Q: What does PBEsol give for a substitutional Nb impurity at the Sn site (Nb_{Sn}) in ordered Sn0.5Si0.5O2 [P-421m, #113] (1 in 4)?
A: The total spin moment ms of the cell is 1 μB and the max. atomic spin moment ms is 0.738 μB.

Task: estimate the r²SCAN result for a substitutional N impurity at the O site (N_{O}) in ordered Hf0.5Zr0.5O2 [I41/a, #88] (6.25% N).
Answer: total spin moment ms of the cell 0.999 μB and max. atomic spin moment ms 0.558 μB

Task: estimate the rev-vdW-DF2 result for a substitutional Se impurity at the Cl site (Se_{Cl}) (1-fold site) in ZrCl4 (zirconium tetrachloride) [P-1, #2] (1 in 24) (remark: doubtful: it relaxed to a cell whose proportions differ from the given one's by over 8%).
Answer: total spin moment ms of the cell 1.001 μB and max. atomic spin moment ms 0.496 μB

Q: What does PBE give for a substitutional C impurity at the N site (C_{N}) (site 5 of 8) in ordered Si1.5Ge1.5N4 [Pm, #6] (12.5% C)?
A: The total spin moment ms of the cell is 1 μB and the max. atomic spin moment ms is 0.353 μB.

Q: What does PBE give for the neutral O vacancy (V_{O}) (site 4 of 4) in Li2Co3NbO8 [P63mc, #186] (28-atom cell)?
A: The total spin moment ms of the cell is 7.998 μB and the max. atomic spin moment ms is 2.510 μB.

Task: estimate the r2SCAN+rVV10 result for a substitutional N impurity at the O site (N_{O}) (3-fold site) in MnSO4 (manganese sulfate) [Cmcm, #63] (12.5% N).
Answer: total spin moment ms of the cell 9 μB and max. atomic spin moment ms 4.213 μB

Q: What does PBE give for Pb substituting for In in a sheet of InGaSe2 (1 in 9) (remark: doubtful)?
A: The total spin moment ms of the cell is 0.500 μB and the max. atomic spin moment ms is 0.097 μB.

Q: What does rVV10 give for the neutral S vacancy (V_{S}) in WMoSTe3 [P3m1, #156] (24-atom cell) (remark: doubtful)?
A: The total spin moment ms of the cell is 0.125 μB and the max. atomic spin moment ms is 0.036 μB.

Q: What does LDA give for the neutral vanadium vacancy (Vac_{V}) in alpha-vanadium pentoxide [Pmmn, #59] (28-atom cell) (remark: doubtful: the moment doesn't fit the electron count, so bands are partly filled on this k-mesh)?
A: The total spin moment ms of the cell is 0.648 μB and the max. atomic spin moment ms is 0.374 μB.

Task: estimate the r2SCAN+rVV10 result for a substitutional Bi impurity at the Mg site (Bi_{Mg}) in ordered Mg0.5Zn0.5Cl2 [C2/m, #12] (under +1.6% of biaxial strain in the (100) plane ({0001} on the underlying hexagonal axes), 1 in 6).
Answer: total spin moment ms of the cell 1 μB and max. atomic spin moment ms 0.301 μB

Task: estimate the revPBE result for a substitutional Pb impurity at the In site (Pb_{In}) (site 3 of 3) in ordered In1.5Ga0.5O3 [R3, #146] (1 in 12) (remark: doubtful).
Answer: total spin moment ms of the cell 0.481 μB and max. atomic spin moment ms 0.115 μB

Task: estimate the PBE result for a neutral Rb vacancy (8-fold site) in Rb2Hf2O5 [P4/mmm] (36-atom cell) (remark: doubtful: the moment doesn't fit the electron count, so bands are partly filled on this k-mesh).
Answer: total spin moment ms of the cell 0.556 μB and max. atomic spin moment ms 0.036 μB

Task: estimate the optB86b-vdW result for a neutral Ge vacancy in CaCl2-type GeO2 [Pnnm] (under -1% of biaxial strain in the (100) plane, 24-atom cell) (remark: doubtful: the moment doesn't fit the electron count, so bands are partly filled on this k-mesh).
Answer: total spin moment ms of the cell 3.659 μB and max. atomic spin moment ms 0.470 μB

Q: What does HSE06 give for a substitutional Ga impurity at the Si site (Ga_{Si}) (site 1 of 3) in moissanite-6H (silicon carbide) (16.7% Ga) (remark: doubtful)?
A: The total spin moment ms of the cell is 0.271 μB and the max. atomic spin moment ms is 0.124 μB.

Task: estimate the LDA result for the neutral F vacancy (V_{F}) (next to 3 Li and 3 Na) in Na2LiF3 [P-3m1, #164] (24-atom cell) (remark: doubtful).
Answer: total spin moment ms of the cell 0.125 μB and max. atomic spin moment ms 0.005 μB

Task: estimate the RPBE result for the neutral P vacancy (V_{P}) (site 2 of 4) in In5GaP4As2 [P1, #1] (24-atom cell) (remark: doubtful).
Answer: total spin moment ms of the cell 0.035 μB and max. atomic spin moment ms 0.006 μB

Task: estimate the PBE result for a substitutional N impurity at the O site (N_{O}) in zinc gallate spinel (6.25% N).
Answer: total spin moment ms of the cell 0.999 μB and max. atomic spin moment ms 0.394 μB

Q: What does PBEsol give for the neutral N vacancy (V_{N}) (site 3 of 4) in GeSi2N4 [P21/m, #11] (28-atom cell) (remark: doubtful)?
A: The total spin moment ms of the cell is 0.500 μB and the max. atomic spin moment ms is 0.074 μB.

Q: What does vdW-DF-C09 give for a substitutional In impurity at the Mo site (In_{Mo}) (site 3 of 3) in WMo3S4Te4 [Pm, #6] (1 in 6) (remark: doubtful)?
A: The total spin moment ms of the cell is 0.001 μB and the max. atomic spin moment ms is 0.001 μB.

Task: estimate the PBEsol result for neutral H in an interstitial position (H_{i}) in LaYO3 (lanthanum yttrium oxide) [P1, #1] (30-atom cell).
Answer: total spin moment ms of the cell 1 μB and max. atomic spin moment ms 0.142 μB

Q: What does r²SCAN give for a neutral In vacancy (next to 4 P) in In2Al2P3As [R3m] (32-atom cell) (remark: doubtful: the moment doesn't fit the electron count, so bands are partly filled on this k-mesh)?
A: The total spin moment ms of the cell is 1.138 μB and the max. atomic spin moment ms is 0.340 μB.

Q: What does PBEsol give for a substitutional P impurity at the C site (P_{C}) (site 6 of 8) in TiSiC2 [P3m1, #156] (1 in 24)?
A: The total spin moment ms of the cell is 1 μB and the max. atomic spin moment ms is 0.117 μB.

Q: What does PBEsol give for a substitutional Ga impurity at the Ge site (Ga_{Ge}) (site 1 of 2) in HfZrGe2O8 [C2, #5] (1 in 4) (remark: doubtful: it relaxed to a cell whose proportions differ from the given one's by over 8%)?
A: The total spin moment ms of the cell is 1 μB and the max. atomic spin moment ms is 0.095 μB.

Q: What does PBEsol give for a substitutional Au impurity at the Cd site (Au_{Cd}) (site 1 of 2) in ordered Cd0.5Zn0.5S [P3m1, #156] (12.5% Au) (remark: doubtful: the moment doesn't fit the electron count, so bands are partly filled on this k-mesh)?
A: The total spin moment ms of the cell is 0.558 μB and the max. atomic spin moment ms is 0.134 μB.

Q: What does PBE give for a neutral Mg vacancy in MgHgS2 [R3m] (28-atom cell) (remark: doubtful: the moment doesn't fit the electron count, so bands are partly filled on this k-mesh)?
A: The total spin moment ms of the cell is 0.671 μB and the max. atomic spin moment ms is 0.074 μB.

Task: estimate the r²SCAN result for the neutral I vacancy (V_{I}) in CsCl-type thallium iodide (32-atom cell) (remark: doubtful).
Answer: total spin moment ms of the cell 0.462 μB and max. atomic spin moment ms 0.009 μB

Q: What does r²SCAN give for a substitutional Se impurity at the N site (Se_{N}) (site 2 of 6) in ordered Sc0.5Al0.5N [P3m1, #156] (1 in 18)?
A: The total spin moment ms of the cell is 1 μB and the max. atomic spin moment ms is 0.133 μB.

Task: estimate the PBEsol result for the neutral Mn vacancy (V_{Mn}) in MnO2 (manganese dioxide) [P42nm, #102] (36-atom cell) (remark: doubtful).
Answer: total spin moment ms of the cell 0.203 μB and max. atomic spin moment ms 2.351 μB

Q: What does HSE06 give for a substitutional Ag impurity at the Pd site (Ag_{Pd}) in Na2PdC2 [P-3m1, #164] (1 in 6) (remark: doubtful)?
A: The total spin moment ms of the cell is 0.500 μB and the max. atomic spin moment ms is 0.010 μB.

Task: estimate the LDA result for the neutral In vacancy (V_{In}) in InGaZnO4 (IGZO) [R3m, #160] (28-atom cell).
Answer: total spin moment ms of the cell 3 μB and max. atomic spin moment ms 0.512 μB

Task: estimate the r2SCAN+rVV10 result for a substitutional Fe impurity at the Ga site (Fe_{Ga}) in In2GaAlN4 [P21, #4] (1 in 4).
Answer: total spin moment ms of the cell 5 μB and max. atomic spin moment ms 3.571 μB

Q: What does PBE give for the neutral Sr self-interstitial (Sr_{i}) in ordered Ba0.75Sr0.25S [Pm-3m, #221] (32-atom cell) (remark: doubtful: the moment doesn't fit the electron count, so bands are partly filled on this k-mesh)?
A: The total spin moment ms of the cell is 1.006 μB and the max. atomic spin moment ms is 0.060 μB.